Computed values

ZnMnFe4O8 (space group F-43m), start: r²SCAN / DFT (r2SCAN) / band gap of the r2SCAN run from which G0W0 starts 0.49 eV
manganese(IV) selenite (Mn(SeO₃)₂) (space group P2₁/c), start: r²SCAN / DFT (r2SCAN) / band gap of the r2SCAN run from which G0W0 starts 2.10 eV
SrFeIrO₆ (space group P312), start: r²SCAN / DFT (r2SCAN) / band gap of the r2SCAN run from which G0W0 starts 0.54 eV
Sr2CuTeO6 (space group I4/m), start: r²SCAN / DFT (r2SCAN) / band gap of the r2SCAN run from which G0W0 starts 1.12 eV
MgVO₃ (space group Cmcm), start: r²SCAN / DFT (r2SCAN) / band gap of the r2SCAN run from which G0W0 starts 1.94 eV
BaCoTeO6 (space group P312), start: r²SCAN / DFT (r2SCAN) / band gap of the r2SCAN run from which G0W0 starts 0.90 eV
LiRuF₆ (space group R-3), start: r²SCAN / DFT (r2SCAN) / band gap of the r2SCAN run from which G0W0 starts 1.99 eV
Mg₄VO₅ (space group I4/m), start: r²SCAN / DFT (r2SCAN) / band gap of the r2SCAN run from which G0W0 starts 2.04 eV